Simulation summary

At the r²SCAN + Landauer transport level, the Ta-containing (21-31) twin boundary (TB) in HCP Ru (substitutional at Ru site, 3.21 solute atoms/nm²) (remark: this method missed its lab check on pure metals' clean boundaries; may not be converged) shows an additional specific resistance due to the solute of 0.12 fΩ m², an areal resistance of 0.888 fΩ m², a mean electron reflection probability of 57.3 % and a Landauer G/A of 0.6461 ×10¹⁵ S/m².
According to LAK + Landauer transport, Zn on the Ni site at the Σ3 (112)[1-10] symmetric tilt grain boundary of CsCl-type NiAl (solute coverage 2.49 atoms/nm²) (remark: the same calculation in r2SCAN missed its lab check on pure metals' clean boundaries; may not be converged) has an additional specific resistance due to the solute of 0.034 fΩ m², an areal resistance of 0.340 fΩ m², a mean electron reflection probability of 26.2 % and a Landauer G/A of 0.7709 ×10¹⁵ S/m².
According to LAK + Landauer transport, Cu at the Σ7 (321)[-111] symmetric tilt grain boundary in bcc Mo (substituting for Mo, 2.69 solute atoms per nm²) (remark: the same calculation in r2SCAN missed its lab check on pure metals' clean boundaries; may not be converged) has an additional specific resistance due to the solute of 0.211 fΩ m², an areal resistance of 1.01 fΩ m², a mean electron reflection probability of 53.7 % and a Landauer G/A of 0.5302 ×10¹⁵ S/m².
At the PBEsol + Landauer transport level, the C interstitial at the asymmetric Σ75 (3 -4 0)/(2 -11 10) GB (θ = 52.2°) in CsCl-structured RuAl (MLFF-screened site, rank 113 out of 125 counting from the most stable, areal solute concentration 0.75 atoms/nm²) (remark: the same calculation in r2SCAN missed its lab check on pure metals' clean boundaries) shows an additional specific resistance due to the solute of 0.214 fΩ m², an areal resistance of 1.49 fΩ m², an average probability that an electron coming from the (3 -4 0) grain is reflected of 67.0 %, an average probability that an electron coming from the (2 -11 10) grain is reflected of 67.1 % and a Landauer G/A of 0.4493 ×10¹⁵ S/m².
At the LAK + Landauer transport level, Si at the Σ17 (410)[001] symmetric tilt grain boundary in fcc Cu (substitutional at Cu site, 1.26 solute atoms/nm²) (remark: the same calculation in r2SCAN missed its lab check on pure metals' clean boundaries; may not be converged) shows an additional specific resistance due to the solute of 0.052 fΩ m², an areal resistance of 0.186 fΩ m², a mean electron reflection probability of 17.4 % and a Landauer G/A of 0.9358 ×10¹⁵ S/m².
At the PBEsol + Landauer transport level, F at the Σ5 (210)[001] symmetric tilt grain boundary of Rh (fcc) (at interstitial sites, 6.19 atoms nm⁻² of solute) (remark: the same calculation in r2SCAN missed its lab check on pure metals' clean boundaries; the solute changed the boundary's structure) shows an additional specific resistance due to the solute of 0.173 fΩ m², an areal resistance of 0.491 fΩ m², a mean electron reflection probability of 53.5 % and a Landauer G/A of 1.089 ×10¹⁵ S/m².
According to PBEsol + Landauer transport, Cl substituting for Si at the (112)[1-10] symmetric tilt grain boundary in C11b MoSi2 (1.22 solute atoms per nm²) (remark: the same calculation in r2SCAN missed its lab check on pure metals' clean boundaries; may not be converged; sensitive to the cell, as the crystal has few channels) has an additional specific resistance due to the solute of 2.3 fΩ m², an areal resistance of 16.0 fΩ m², a mean electron reflection probability of 69.7 % and a Landauer G/A of 0.04365 ×10¹⁵ S/m².
According to r²SCAN + Landauer transport, Al substituting for Cu at the (211) twin boundary in θ-CuAl2 (solute coverage 1.36 atoms/nm²) (remark: this method missed its lab check on pure metals' clean boundaries; may include another fault beside the boundary; may not be converged) has an additional specific resistance due to the solute of 0.022 fΩ m², an areal resistance of 0.936 fΩ m², a mean electron reflection probability of 47.1 % and a Landauer G/A of 0.5031 ×10¹⁵ S/m².
According to r²SCAN + Landauer transport, H at the asymmetric 61.9° grain boundary (1 -5 5)/(-7 -1 1) (Σ17) in fluorite CoSi2 (lowest arrangement found, 3.96 solute atoms per nm²) (remark: this method missed its lab check on pure metals' clean boundaries; may depend on the cell's size; may not be converged) has an additional specific resistance due to the solute of -0.26 fΩ m², an areal resistance of 2.70 fΩ m², an average probability that an electron coming from the (1 -5 5) grain is reflected of 68.4 %, an average probability that an electron coming from the (-7 -1 1) grain is reflected of 68.1 % and a Landauer G/A of 0.2526 ×10¹⁵ S/m².
At the r²SCAN + Landauer transport level, substitutional Si (Ni site) at the (011) twin boundary of NiSi in the MnP structure (solute coverage 3.01 atoms/nm²) (remark: this method missed its lab check on pure metals' clean boundaries; may not be converged) shows an additional specific resistance due to the solute of 0.25 fΩ m², an areal resistance of 2.09 fΩ m², a mean electron reflection probability of 54.0 % and a Landauer G/A of 0.2586 ×10¹⁵ S/m².
At the PBEsol + Landauer transport level, Cu substituting for Al at the Σ3 (112)[1-10] symmetric tilt grain boundary in L12 Al3Sc (solute coverage 1.22 atoms/nm²) (remark: the same calculation in r2SCAN missed its lab check on pure metals' clean boundaries; the solute hardly binds there; the solute's site lies off the boundary plane; may not be converged) shows an additional specific resistance due to the solute of 0.2 fΩ m², an areal resistance of 1.93 fΩ m², a mean electron reflection probability of 52.2 % and a Landauer G/A of 0.2699 ×10¹⁵ S/m².
At the LAK + Landauer transport level, the fcc Ir Σ11 (113)[1-10] symmetric tilt GB with W at the boundary (substitutional at Ir site, 1.17 solute atoms/nm²) (remark: the same calculation in r2SCAN missed its lab check on pure metals' clean boundaries; may not be converged) shows an additional specific resistance due to the solute of 0.072 fΩ m², an areal resistance of 0.370 fΩ m², a mean electron reflection probability of 42.6 % and a Landauer G/A of 1.151 ×10¹⁵ S/m².
At the r²SCAN + Landauer transport level, Al on the Ti sublattice at the (113) twin in C54 TiSi2 (2.79 solute atoms per nm², axes named a < b < c) (remark: this method missed its lab check on pure metals' clean boundaries; may not be converged) shows an additional specific resistance due to the solute of 0.39 fΩ m², an areal resistance of 2.06 fΩ m², a mean electron reflection probability of 55.3 % and a Landauer G/A of 0.2682 ×10¹⁵ S/m².